First-principles data

r2SCAN run on Y3Rh2PtZn3 (space group P-62m) finished: avg. Bader charge (Y) = 1.67 e, avg. Bader charge (Rh) = -1.67 e, avg. Bader charge (Pt) = -1.55 e, avg. Bader charge (Zn) = -0.04 e
r2SCAN run on MnNi4Sb (space group C2/m) finished: avg. Bader charge (Mn) = 0.68 e, avg. Bader charge (Ni) = -0.20 e, avg. Bader charge (Sb) = 0.11 e
r2SCAN run on Ca2YAgAu2In3 (space group Amm2) finished: avg. Bader charge (Ca) = 1.39 e, avg. Bader charge (Y) = 1.71 e, avg. Bader charge (Ag) = -0.85 e, avg. Bader charge (Au) = -1.54 e, avg. Bader charge (In) = -0.19 e
r2SCAN run on W2Ni6Ru (space group C2/m) finished: avg. Bader charge (W) = 0.78 e, avg. Bader charge (Ni) = -0.18 e, avg. Bader charge (Ru) = -0.46 e
r2SCAN run on Y7Co6Al7 (space group P4/mbm) finished: avg. Bader charge (Y) = 1.49 e, avg. Bader charge (Co) = -2.09 e, avg. Bader charge (Al) = 0.31 e
r²SCAN+rVV10 run on KF·2H2O (space group Pmc21) finished: avg. Bader charge (K) = 0.89 e, avg. Bader charge (O) = -1.28 e, avg. Bader charge (H) = 0.62 e, avg. Bader charge (F) = -0.83 e
r2SCAN run on SrCuGa2Al (space group I-4m2) finished: avg. Bader charge (Sr) = 1.35 e, avg. Bader charge (Cu) = -0.39 e, avg. Bader charge (Ga) = -1.09 e, avg. Bader charge (Al) = 1.22 e
r2SCAN run on Sc6In3Ga (space group P21/m) finished: avg. Bader charge (Sc) = 1.22 e, avg. Bader charge (In) = -1.71 e, avg. Bader charge (Ga) = -2.21 e
r2SCAN run on La2Pd2Ga (space group C2/m) finished: avg. Bader charge (La) = 1.37 e, avg. Bader charge (Pd) = -1.28 e, avg. Bader charge (Ga) = -0.19 e
r²SCAN+rVV10 run on C11H18INO6 (space group P21) finished: avg. Bader charge (C) = 0.57 e, avg. Bader charge (H) = 0.12 e, avg. Bader charge (O) = -1.19 e, avg. Bader charge (N) = -1.31 e, avg. Bader charge (I) = 0.02 e
r2SCAN run on ZrCoSi (space group Pnma) finished: avg. Bader charge (Zr) = 1.58 e, avg. Bader charge (Co) = -0.71 e, avg. Bader charge (Si) = -0.86 e
r2SCAN run on Na(O2)4 (space group R-3m) finished: avg. Bader charge (Na) = 0.90 e, avg. Bader charge (O) = -0.11 e